compound, system, theory, remark, result
α-cristobalite SiO2(101) surface with 4.9 single silanol groups per nm², "band of the torsion of OH bonded to Si (one mode per cell) at the reacting site after the step O-H* + Mo(NtBu)2(NMe2)2 → O-Mo(NtBu)2(NMe2)* + HNMe2, 1.6 nm² supercell", r2SCAN+rVV10, not checked against measurements; the product may have lower forms, IR band intensity per simulation cell (electric field along the surface normal) 1.0 km/mol
otherwise H-terminated Si(001)-2×1, "band of the scissor of GeH2 bonded to two Ge (one mode per cell) at the reacting site after the step Ge2H6(g) → Ge2H5* + H* (at the two atoms of one dimer (bare Ge and bare Ge)), 2.4 nm² supercell", PBEsol, "not checked against measurements; the product may have lower forms; rough, from few k-points", in-plane IR intensity per cell (x + y) 23 km/mol